ordered Zr$_{0.5}$Ti$_{0.5}$Ag$_{4}$ [C2/m, #12] was studied in SevenNet-l3i5 (machine-learned potential), where its VRH shear modulus G equals 27.01 GPa, its E$_{Hill}$ equals 74.23 GPa, its highest Gamma-point phonon wavenumber of the calculated cell equals 171.6 1/cm, its ΔE$_{mix}$ vs. Immm ZrAg$_{4}$ and Immm TiAg$_{4}$ equals 3.457 meV per atom, its isotropic Poisson ratio (VRH) equals 0.374 and its isotropic aggregate V$_{P}$ equals 3.831 km/s. Within HSE06, the iron monoboride (100) surface [Cmcm, #63] (4.2 Å film) is found to have a DOS near E$_{F}$ (about ±0.2 eV) of 0.314 states/eV per atom, a spin polarisation of the electronic states near the Fermi level of -12.40 % and a largest atomic spin magnetic moment of 2.816 μB. Within r2SCAN+rVV10, Pd substituting for Rh in AgRhF$_{4}$ [Cmmm, #65] (25% Pd) is found to have an a of 7.322 Å, a length of lattice vector b of 7.426 Å, a cell parameter along the c axis of 3.180 Å, an average of the 6 shortest interatomic distances from the doping site of 2.110 Å and a change in average atomic volume of 0.169 %. Within r2SCAN, neutral Co on the Ti site (site 2 of 2) in Ti$_{2}$Co$_{2}$Ni$_{2}$GaAl [P$\bar{4}$m2, #115] (32-atom cell) is found to have an average outward breathing displacement of the defect's nearest neighbours of -0.013 Å and a largest displacement of a host atom of 0.039 Å. Within r2SCAN, the (001) surface of GdVO4 [I41/a] (5.6 Å film) is found to have a net magnetization of 1.17 Bohr magnetons per atom. the NaLiTe (100) surface [P4/nmm, #129] (11.2 Å film) was studied in sX-LDA, where its calculated smallest direct gap equals 2.175 eV. La2Ag4ZnAl3 [C222] was studied in HSEsol, where its DOS near E$_{F}$ (about ±0.4 eV) equals 0.549 states/eV per atom. Within HSE06, the NaAg$_{2}$TlSe$_{2}$ (11$\bar{2}$0) surface [P$\bar{3}$m1, #164] (8.9 Å film) is found to have a nearest-neighbor distance averaged over all atoms of 2.754 Å, a film thickness (nucleus to nucleus) of 6.875 Å and a smallest interatomic separation of 2.589 Å. Within r2SCAN+D3(BJ), an isolated sheet of HfZr$_{2}$Se$_{3}$Te$_{3}$ [Cm, #8] (2 layers) is found to have an E$_{vac}$ − E$_{F}$ of 5.02 eV. Within r2SCAN, ZrTiTe$_{3}$ [P2$_{1}$/m, #11] is found to have an atomic volume of 27.3 Å³ per atom. the SrPtZn (010) surface [Pnma, #62] (8.9 Å film) was studied in PBEsol (remark: doubtful), where its DOS near E$_{F}$ (about ±0.2 eV) equals 0.391 states/eV per atom. Within HSE12s, Mo substituting for Zr (3-fold site) in Zr$_{3}$GeN$_{2}$ [P6$_{3}$/mmc, #194] (1 in 18) is found to have a DOS near E$_{F}$ (about ±0.4 eV) of 0.297 states/eV per atom. Within MS0, an isolated sheet of Cu$_{2}$MoCl$_{6}$ [R3, #146] (1 layer) is found to have a DOS near E$_{F}$ (about ±0.2 eV) of 0.504 states/eV per atom, a spin polarisation of the electronic states near the Fermi level of 99.87 % and a largest atomic spin magnetic moment of 1.997 μB. LaIr2SnGe [P4/nmm] was studied in optB88-vdW, where its DOS near E$_{F}$ (about ±0.4 eV) equals 0.588 states/eV per atom. Y substituting for Ca in CaCo4P2 [P42/mnm] (1 in 4) was studied in TM (remark: doubtful: it includes the strain energy of another functional's geometry), where its energy of substitution equals -1.28 eV. Within PET-OMAD-S+D3(BJ) (machine-learned potential), ZrS$_{2}$I$_{2}$ [P$\bar{1}$, #2] is found to have a formation energy per atom of -1.28 eV/atom. B substituting for C in V$_{4}$SnC$_{2}$Se [P$\bar{6}$m2, #187] (1 in 8) was studied in PET-MAD-S 1.6 (machine-learned potential), where its energy of substitution equals 0.30 eV. La$_{2}$Ni$_{2}$Sn [P4/mbm, #127] was studied in PBEsol, where its atomic volume equals 21.5 Å³ per atom. Within HSE06, the (110) surface of NbMo2Pt [Ama2] (4.1 Å film) (remark: doubtful) is found to have a DOS near E$_{F}$ (about ±0.2 eV) of 0.749 states/eV per atom. NiV$_{2}$Se$_{4}$ [P$\bar{1}$, #2] was studied in r2SCAN, where its a equals 3.395 Å, its length of lattice vector b equals 6.170 Å, its cell parameter along the c axis equals 6.680 Å, its theoretical density equals 6.569 g/cm³, its nearest-neighbor distance averaged over all atoms equals 2.443 Å and its average bond length from Ni to its 6 closest atoms equals 2.491 Å. A neutral Ir vacancy in BaIrRhP2 [I-4m2] (25-atom cell) was studied in r2SCAN, where its DOS near E$_{F}$ (about ±0.4 eV) equals 0.517 states/eV per atom. A neutral H interstitial defect in Ti$_{2}$VO$_{6}$ [P4$_{2}$/mnm, #136] (36-atom cell) was studied in HSE06 (remark: doubtful), where its calculated maximum gap around the Fermi energy equals 1.771 eV. Within PBEsol, a film, in (001) orientation, of PtCu$_{4}$ (about 7 Å thick, with Co for the outermost Cu) is found to have a DOS near E$_{F}$ (about ±0.2 eV) of 1.224 states/eV per atom, a spin polarisation of the electronic states near the Fermi level of -72.77 % and a largest atomic spin magnetic moment of 1.886 μB. Within HSE06, MgZn7S5Te3 [Cm] is found to have a calculated maximum gap around the Fermi energy of 1.974 eV and a calculated highest occupied to lowest unoccupied eigenvalue gap of 1.974 eV. Within HSE06, the Hf$_{2}$CuGe (001) surface [P2$_{1}$/m, #11] (14.0 Å film) is found to have a DOS near E$_{F}$ (about ±0.2 eV) of 0.545 states/eV per atom. Cs$_{2}$VF$_{4}$ [I4/mmm, #139] was studied in r2SCAN (remark: not the ground state), where its largest atomic spin magnetic moment equals 2.418 μB. Within r2SCAN, Mo substituting for In in PdIn [Pm$\bar{3}$m, #221] (1 in 16) is found to have an energy of substitution of 2.23 eV. WMoSiGe$_{3}$ [Cm, #8] was studied in PBEsol, where its lowest q = 0 optical phonon frequency ν$_{opt}$ (minus sign if imaginary) equals 125.7 1/cm. The (10-11) surface of Sr6Rh2Ag [P-31m] (9.5 Å film) was studied in N12 (remark: doubtful: it includes the strain energy of another functional's geometry), where its surface energy σ equals 0.45 J/m2. AgZnIn [P3m1, #156] was studied in HSE03, where its DOS near E$_{F}$ (about ±0.4 eV) equals 0.317 states/eV per atom. the Cs$_{2}$Rb$_{2}$OAt$_{2}$ (100) surface [I4/mmm, #139] (5.7 Å film) was studied in r2SCAN+D4, where its surface energy σ equals 0.17 J/m2. Zr substituting for Co in L12 TaCo3 [Pm-3m] (1 in 24) was studied in HSE12s, where its DOS near E$_{F}$ (about ±0.4 eV) equals 0.261 states/eV per atom.